According to PBEsol on HSE06 geometries, Si on Zr's site next to Ti on Zr's site in monoclinic ZrO2 (space group P21/c) (charge -1, spin 1/2, about C1 symmetry, nucleus: Zr with 7 O at 2.07 to 2.25 Å, 3.37 Å from the atom with the most spin) (remark: hardly checked against measurements for such a metal; the isotropic part lacks core polarization) has a ⁹¹Zr dipolar hyperfine term T (A∥ = a_iso + 2T) of 0.29 MHz.
At the DD-PBE0 on HSE06 geometries level, W at the Hf position neighboring N at the O position in HfZrO4 (HZO) (space group Pc) (polar orthorhombic phase, Hf and Zr in alternate (001) planes, charge -1, spin 1, on the O site with 2 Hf and 2 Zr at a mean 2.19 Å, about C1 symmetry, nucleus: Zr with 6 O at 2.07 to 2.27 Å and 1 N at 2.09 Å, 3.4 Å from the atom with the most spin) (remark: hardly checked against measurements for such a metal; the isotropic part lacks core polarization) shows a ⁹¹Zr dipolar hyperfine term T (A∥ = a_iso + 2T) of 0.44 MHz.
According to r2SCAN on HSE06 geometries, La on Zr's site next to a vacancy of O in ZrSiO4 (space group I41/amd) (charge -2, spin 1/2, about Cs symmetry, nucleus: Zr with 7 O at 2.13 to 2.32 Å, with the most spin) (remark: hardly checked against measurements for such a metal; the orbital term is left out, and may be large; the isotropic part lacks core polarization; in a test radical the isotropic part was over 25% off the all-electron value) has a ⁹¹Zr dipolar hyperfine term T (A∥ = a_iso + 2T) of -16.7 MHz.